Simulation summary

Nb2Pd4InGa in Pmmm, Li substituting for Pd, 1 in 16
functional: SOGGA
remark: doubtful: it includes the strain energy of another functional's geometry
substitution energy: 1.00 eV

trigonal Na₂Nb₂Se₃S in P3m1, V_{Se}⁰ center (site 3 of 3), supercell size: 32 atoms
functional: r²SCAN
mean outward shift of the defect site's first shell of neighbours: -0.044 Å
largest shift of a host atom: 0.050 Å